First-principles data

| formula | symmetry | functional | result |
|---|---|---|---|
| HfTiAl2 | P4/mmm | r2SCAN | absolute value of the spin moment μ_S at the Ti site (SOC included) 0.68 Bohr magnetons |
| AcUS4 | C2/c | r2SCAN+rVV10 | absolute value of the spin moment μ_S at the U site (SOC included) 1.07 Bohr magnetons |
| trigonal SrCuTeO6 | P312 | r2SCAN | absolute value of the spin moment μ_S at the Cu site (SOC included) 0.46 Bohr magnetons |
| monoclinic KHgPdCl6 | C2 | r2SCAN+rVV10 | absolute value of the spin moment μ_S at the Pd site (SOC included) 0.55 Bohr magnetons |
| orthorhombic Ba2Ir2Zn | Immm | r2SCAN | absolute value of the spin moment μ_S at the Ir site (SOC included) 0.31 Bohr magnetons |
| Tl2MnZr2Te6 | C2/m | r2SCAN+rVV10 | absolute value of the spin moment μ_S at the Mn site (SOC included) 4.41 Bohr magnetons |
| monoclinic Na3Mn2NpS6 | C2/m | r2SCAN | absolute value of the spin moment μ_S at the Mn site (SOC included) 4.13 Bohr magnetons; absolute value of the spin moment μ_S at the Np site (SOC included) 2.79 Bohr magnetons; total m_s (with SOC) 11.87 μB per formula unit |
| K3USi2O8 | P-3m1 | r2SCAN+U | absolute value of the spin moment μ_S at the U site (SOC included) 0.83 Bohr magnetons; total m_s (with SOC) 0.94 μB per formula unit |
| Ca4PuTe5 | I4/mmm | r2SCAN+rVV10 | absolute value of the spin moment μ_S at the Pu site (SOC included) 5.20 Bohr magnetons; total m_s (with SOC) 5.76 μB per formula unit |
| monoclinic Tl3WF6 | C2/m | r2SCAN+U | absolute value of the spin moment μ_S at the W site (SOC included) 1.48 Bohr magnetons; total m_s (with SOC) 2.96 μB per formula unit |
| rhombohedral Li6PuO6 | R-3m | r2SCAN | absolute value of the spin moment μ_S at the Pu site (SOC included) 1.83 Bohr magnetons |
| monoclinic ordered Rb1.5Na0.5NpSe3 | C2/m | r2SCAN+rVV10 | absolute value of the spin moment μ_S at the Np site (SOC included) 2.89 Bohr magnetons |
| tetragonal Ra3CoO5 | I4/mcm | r2SCAN+U | absolute value of the spin moment μ_S at the Co site (SOC included) 2.95 Bohr magnetons |
| triclinic Na2TlTiCl6 | P1 | r2SCAN+U+rVV10 | absolute value of the spin moment μ_S at the Ti site (SOC included) 0.84 Bohr magnetons; total m_s (with SOC) 1.00 μB per formula unit |
| monoclinic Ni(IO3)2·4H2O | P21/c | r2SCAN+rVV10 | absolute value of the spin moment μ_S at the Ni site (SOC included) 1.68 Bohr magnetons; total m_s (with SOC) 2.00 μB per formula unit |
| Mg3CrTa3N8 | R-3m | r2SCAN | absolute value of the spin moment μ_S at the Cr site (SOC included) 2.31 Bohr magnetons |